formula & symmetry & case & functional & remark & surface energy γ [J/m2] \\
\hline
orthorhombic CuSbS2 & #31 & (100) surface plane, 5.8 Å film & PBEsol & - & 0.3 \\
orthorhombic NbWB2 & #38 & (010) surface plane, 8.0 Å film & MACE-MPA-0 (machine-learned potential) & - & 3.3 \\
Ca3BN3 & P4/mmm & (110) surface, 12.5 Å film & PBEsol & - & 0.7 \\
hexagonal VN & #194 & (10-10) surface plane, 4.8 Å film & MACE-MPA-0 (machine-learned potential) & - & 1.1 \\
monoclinic Sc2In2AlN5 & #12 & (100) surface plane, 18.3 Å film & r²SCAN & - & 2.8 \\
orthorhombic SnSiO4 & #31 & (100) surface plane, 7.5 Å film & PBE & doubtful: the cell's symmetry or starting geometry may have kept it from a lower structure & 1.3 \\
trigonal B3P2Sb & #156 & (11-20) surface plane, 5.1 Å film & PBE & - & 1.3 \\
trigonal BaZnO2 & #152 & (10-10) surface plane, 11.9 Å film & vdW-DF-C09 & doubtful: it includes the strain energy of another functional's geometry & 1.3 \\
cubic VCo2Sn & #225 & (110) surface plane, 8.4 Å film & MACE-MPA-0 (machine-learned potential) & - & 1.4 \\
CrB-type TaB & - & (001) surface plane, 4.7 Å film & WC & doubtful: it includes the strain energy of another functional's geometry & 3.8 \\
B33 HfNi & - & (001) surface plane, 8.1 Å film & SevenNet-0 (machine-learned potential) & - & 1.8 \\
trigonal SrGa2H2 & #164 & (11-20) surface plane, 6.7 Å film & PBE & - & 0.9 \\
tetragonal SrHfO3 & #140 & (100) surface plane, 5.8 Å film & PET-OMAD-S (machine-learned potential) & - & 1.1 \\
trigonal MgZn2O3 & #156 & (11-20) surface plane, 9.6 Å film & LDA & - & 1.4 \\
rock salt SnSe & #225 & (001) surface plane, 9.0 Å film & PBE & - & 0.2 \\
CaF2-type PtAl2 & - & (111) surface plane, 10.2 Å film & PBEsol & - & 1.3 \\
rhombohedral TiBi2AlO6 & #148 & (11-20) surface plane, 8.3 Å film & PBEsol & - & 0.8 \\
monoclinic MgZn3O4 & #8 & (010) surface plane, 6.5 Å film & LDA & doubtful: it includes the strain energy of another functional's geometry & 1.3 \\
rhombohedral AlVC2 & #160 & (11-20) surface plane, 9.8 Å film & LDA & doubtful: it includes the strain energy of another functional's geometry & 2.3 \\
cubic LuIn3 & #221 & (111) surface plane, 7.8 Å film & PBEsol & - & 0.8 \\
orthorhombic SrGa2In2 & #44 & (010) surface plane, 4.9 Å film & PBE & - & 0.5 \\
HfTiO4 & I41md & (110) surface, 9.4 Å film & SCAN & doubtful: it includes the strain energy of another functional's geometry & 1.2 \\
rhombohedral CdHg4S5 & #160 & (11-20) surface plane, 8.3 Å film & MACE-MPA-0 (machine-learned potential) & - & 0.2 \\
half-Heusler MgPtSb & #216 & (110) surface plane, 11.2 Å film & PET-OMAD-S (machine-learned potential) & - & 1.0 \\
monoclinic ZnSnO3 & #12 & (001) surface plane, 18.0 Å film & PBE & - & 0.6 \\
MoMn & Cmmm & (010) surface, 4.2 Å film & PBEsol & - & 2.9 \\
cassiterite (SnO2) & - & (100) surface plane, 4.8 Å film & r²SCAN & - & 1.5 \\
L10 NiFe & #123 & (110) surface plane, 8.9 Å film & PBEsol & doubtful: it includes the strain energy of another functional's geometry & 3.0 \\
ZrTa & Cmmm & (010) surface, 14.3 Å film & PBE & doubtful: it includes the strain energy of another functional's geometry & 1.5 \\
CoFe & Cmmm & (100) surface, 5.6 Å film & MACE-MPA-0 (machine-learned potential) & - & 2.5 \\
rhombohedral TlSbPBr & #160 & (11-20) surface plane, 6.0 Å film & PBE & - & 0.2 \\
trigonal In2CO & #156 & (11-20) surface plane, 7.4 Å film & revPBE+D3(BJ) & doubtful: it includes the strain energy of another functional's geometry & 1.1 \\